First-principles data

| Crystal | Space group | Case | Method | Seebeck coefficient S at T = 600 K and doping concentration 1e+18 cm⁻³ [μV K⁻¹] | Seebeck coefficient S at T = 600 K and doping concentration 1e+19 cm⁻³ [μV K⁻¹] | Seebeck coefficient S at T = 600 K and doping concentration 1e+20 cm⁻³ [μV K⁻¹] | Seebeck coefficient S at T = 600 K and doping concentration 1e+21 cm⁻³ [μV K⁻¹] |
|---|---|---|---|---|---|---|---|
| orthorhombic Mg2PdO4 | Imma | positive charge carriers (holes) | HSE06+SOC | 745 | 547 | 350 | 164 |
| rhombohedral YAg3S3 | R-3 | positive charge carriers (holes) | HSE06+SOC | 678 | 480 | 290 | 114 |
| titanite (calcium titanosilicate) | C2/c | n-type carriers | r2SCAN+SOC | -785 | -587 | -390 | -206 |
| BaAlTaO5 | C2/c | holes | r2SCAN+SOC | 784 | 585 | 387 | 192 |
| CaTi2O5 | Pmmn | holes | HSE06+SOC | 812 | 614 | 416 | 225 |
| MgZn2F6 | P-31m | holes | r2SCAN+SOC | 831 | 633 | 436 | 245 |
| Sr2SiS4 | P21/m | electrons | HSE06+SOC | -576 | -378 | -192 | -67 |
| cubic Ba2GaTaO6 | Fm-3m | n-type carriers | r2SCAN+SOC | -764 | -566 | -370 | -187 |